DFT results

r²SCAN gives SrCa3Rh in P-1 a resistivity–mean free path product along the worst axis of 36.0 ×10⁻¹⁶ Ω m².
r2SCAN+rVV10 predicts that STeY2 in R3m, No. 160 has an interband imaginary permittivity ε″ at 0.5 eV of 43, an interband imaginary permittivity ε″ at 0.75 eV of 48, an interband imaginary permittivity ε″ at 1 eV of 30, an interband imaginary permittivity ε″ at 1.25 eV of 20, an interband imaginary permittivity ε″ at 1.5 eV of 15 and an interband imaginary permittivity ε″ at 2 eV of 13.
r²SCAN gives AgBa2La in P4mm, No. 99 an E_form of -0.08 eV per atom.
r2SCAN+rVV10 gives CaB5O8(OH)·H2O in P21/c, No. 14 an E_form of -2.40 eV per atom.